DFT results

PBEsol run on LaAgCu, (110) film, roughly 8 angstroms thick, using the ordered phase's crystallographic axes, outermost lanthanum atoms replaced by lutetium finished: ⟨d_NN⟩ = 2.633 Å, thickness between the outermost atoms = 6.095 Å, distance from a substituted site to the nearest host atom in the film = 2.725 Å
r²SCAN run on Sc₄As₃S [Cmmm] finished: density of states within about 0.4 eV of the Fermi energy = 0.252 states/eV per atom
SCAN+rVV10 run on MnBe₅Te₆ [Cm] (remark: doubtful: it includes the strain energy of another functional's geometry) finished: mixing enthalpy with respect to F4̄3m BeTe and F4̄3m MnTe = 19.67 meV atom⁻¹
HISS run on Sr2FeNbO6 [P21/c], (010) surface, 8.3 Å film (remark: not the ground state) finished: net magnetic moment μ = 0.5 Bohr magnetons per atom
PBEsol run on AgBC₄N₄ [P4̄3m], Re incorporated on the Ag sublattice, substituted fraction x = 1/4 finished: total magnetization of the cell = 2 μ_B, largest local spin magnetic moment μ_spin = 0.477 μ_B
PET-MAD-S 1.6+D3(BJ) (machine-learned potential) run on HfZr₄Zn₅ [P4/mmm], Mo incorporated on the Hf sublattice, substituted fraction x = 1/4 finished: ΔE_sub = 1.2 eV
PBEsol run on CrNi₃ [P4/mmm], Co incorporated on the Ni sublattice (next to 12 Ni), substituted fraction x = 1/27 finished: ΔE_sub = 0.2 eV
r²SCAN run on K2CrOF5 [C2/c] finished: largest local spin magnetic moment μ_spin = 0.940 μ_B
PBEsol run on K₂Pb₂Ge₂O₇ [P3̄], Ba incorporated on the K sublattice, substituted fraction x = 1/6 finished: calculated width of the largest electronic gap close to E_F = 2.873 eV, calculated HOMO-LUMO gap = 0.000 eV
r²SCAN+SOC run on NbRu₂Pt [P4/mmm], neutral Pt on the Nb site, 32-atom supercell, referenced to the pure elements (remark: doubtful: it includes the strain energy of another functional's geometry) finished: formation enthalpy = 2.6 eV
GAM run on TaMo3Se7Te [P1] finished: density of states within about 0.4 eV of the Fermi energy = 0.361 states/eV per atom
PBEsol run on MgB₇ [Imma] finished: formation energy from the elements = -0.1 eV per atom